When In₄P₃As in Cm is calculated with GGA-PBEsol, the calculated band gap is 0.3 eV.

When a two-dimensional crystal of MoO₃ (ε_biax = +2.25% in plane) is calculated with GGA-PBEsol, the ionization potential is 8.6 eV.

When CoRuSi₄ in R3̄m (at 10 GPa) is calculated with r²SCAN, the lattice constant a is 3.656 Å, the lattice constant c is 20.26 Å, the density is 5.786 g/cm³, the mean distance to the nearest neighbour is 2.268 Å, the shortest distance from Co to its first shell of neighbours is 2.216 Å and the longest distance from Co to its first shell of neighbours is 2.277 Å.

When TiSiC₂ in Cm is calculated with PET-OMat-S (machine-learned potential), the bulk modulus is 176 GPa.

When LiInO2 in P63/mmc is calculated with GGA-PBE (remark: doubtful), the hole mass (harmonic mean over directions) is 1.936 m_e.

We ran LAK on Fe₂CaSrO₆ in P4/mmm and found that its net magnetic moment is 0.8 μB per atom.

We ran r²SCAN on SnZrS₂Se₂ in P3m1 (remark: doubtful: it includes the strain energy of another functional's geometry) and found that its formation energy is -1.1 eV per atom.

We ran MACE-MPA-0 (machine-learned potential) on GaIn₂AlO₆ in R3 and found that its formation energy is -2.1 eV per atom.

We ran mBJ on SnAl₂SrO₆ in R32 and found that its calculated band gap is 2.0 eV.

We ran MACE-MPA-0 (machine-learned potential) on OsMgO₃ in R3̄ and found that its volume is 11 Å³ per atom.

We ran GGA-PBEsol on a two-dimensional crystal of W₃S₅Se and found that its lattice constant a is 3.166 Å, its lattice constant b is 16.44 Å, its mean distance to the nearest neighbour is 2.411 Å and its height between the outermost atoms is 3.312 Å.

When Hg₂PI in R3m is calculated with r2SCAN+D4 (remark: doubtful), the density of states within about 0.2 eV of the Fermi level is 0.041 states/eV per atom.

We ran r²SCAN on a two-dimensional crystal of Mo₂W₂S₅Se₃ (+3.6% in-plane uniaxial strain perpendicular to the shortest lattice vector) (remark: doubtful) and found that its ionization potential is 5.4 eV.

We ran rVV10 on Sn₅Ge₃O₈ in P4mm (ordering with P4mm symmetry, 50% of pairs unlike) and found that its density is 5.634 g/cm³, its mean distance to the nearest neighbour is 2.189 Å, its lattice constant a is 3.804 Å and its lattice constant c is 19.14 Å.

We ran PBE+D3 on PbGeAs₂ in R3m (at the lattice parameters of PbSnAs₂) and found that its calculated band gap is 0.0 eV.

We ran r²SCAN on thorium brannerite (Ti₂ThO₆) (under uniaxial strain of +2% in the [001] direction) (remark: doubtful) and found that its mean electron effective mass is 1.90 electron masses.

When Ni₂Pt₂GeSi₃ in Pm (-1.6% biaxial strain parallel to (010)) is calculated with PET-OMat-S (machine-learned potential), the volume is 14 Å³ per atom.

When ZnCuPb₂O₄ in P4/mmm is calculated with GGA-PBE, the density of states within about 0.2 eV of the Fermi level is 0.105 states/eV per atom.

In the lab, Si (phase not stated) at ambient pressure shows an electron mass of 0.19 m_e (smallest effective mass). We ran GFN1-xTB (tight binding) on open-framework Si (Si24) in Cmcm (at 6 GPa) (remark: doubtful) and found that its mean electron effective mass is 0.50 electron masses.

When SnGe in Pmna (+0.5% biaxial strain parallel to (001)) is calculated with GGA-PBEsol, the density of states within about 0.2 eV of the Fermi level is 0.108 states/eV per atom, the energy relative to the unstrained cell is 0.317 meV/atom and the mean in-plane stress, positive in tension is 0.399 GPa.

When A15 GaMo₃ (+1% biaxial strain parallel to (001)) is calculated with GGA-PBE, the density is 9.555 g/cm³, the mean distance to the nearest neighbour is 2.561 Å, the shortest distance from Ga to its first shell of neighbours is 2.771 Å, the longest distance from Ga to its first shell of neighbours is 2.803 Å and the strain normal to the (001) plane is -0.586 %.

We ran GGA-PBE on VNbTa₄C₂N₄ in P3m1 and found that its density of states within about 0.4 eV of the Fermi level is 0.425 states/eV per atom.

We ran GGA-PBE on In₃ScO₆ in R32 (ordering with R32 symmetry, 50% of pairs unlike) and found that its formation energy is -2.0 eV per atom.

When Al in Im3̄m is calculated with r²SCAN, the density of states within about 0.2 eV of the Fermi level is 0.385 states/eV per atom and the mean Fermi velocity is 16.79 10⁵ m/s.